Calculated properties

hydroxylated monoclinic HfO<sub>2</sub> (001) with a bridging OH density of 7.6 nm⁻², reaction O-H* + (O)2Zr(NMe2)2* → (O)3Zr(NMe2)* + HNMe2 (later ligand exchange; following O-H* + Zr(NMe2)4 → O-Zr(NMe2)3* + HNMe2 and then O-H* + O-Zr(NMe2)3* → (O)2Zr(NMe2)2* + HNMe2; the grafted Zr is bonded to three O of the surface), in-plane supercell area of 1.06 nm² by transition-state theory on HSE06-D3(BJ)//r²SCAN+rVV10 (remark: r2SCAN+rVV10 missed its lab check on barriers; may be largely strain) -> common logarithm of the barrier-crossing rate coefficient in s⁻¹ at 100 °C 4.7, common logarithm of the barrier-crossing rate coefficient in s⁻¹ at 200 °C 6.6, common logarithm of the barrier-crossing rate coefficient in s⁻¹ at 300 °C 7.8, common logarithm of the barrier-crossing rate coefficient in s⁻¹ at 400 °C 8.7